First-principles data

Compound  Symmetry  Theory  Remark  Formation energy [eV/atom]
VBrCl  #156  rVV10  not the ground state  -1.2
La5C  #166  r2SCAN+D3(BJ)  -  -0.1
InGeTe2  #166  vdW-DF  -  -0.2
Co4Ni  Immm  r2SCAN meta-GGA  -  0.0
Hg2SnGeP4  I-4  MACE-MPA-0 (machine-learned potential)  -  0.0
Nb2MoCu  #123  RPA@r2SCAN  -  0.0
LaYGeMoO8  #82  r2SCAN meta-GGA  -  -2.9
Tl4GeSb2Te  #121  optB88-vdW  -  0.1
Ga4Te5Se  #8  r2SCAN+D3(BJ)  -  -0.3
Ba3Ta2O8  #166  mBEEF  doubtful: it includes the strain energy of another functional's geometry  -3.3
Hf2VMo2  #166  SCAN+rVV10  -  0.0
Nb2ZrTiS4Se4  #12  r2SCAN+D3(BJ)  -  -1.3
Mg3ZnSi4O12  #5  r2SCAN meta-GGA  -  -2.9
LiVSe3  Cm  r2SCAN meta-GGA  -  -0.8
Li4IClBr2  #82  DFT-LDA  -  -1.8
LaPdIn2  #63  HSE06 hybrid DFT  -  -0.8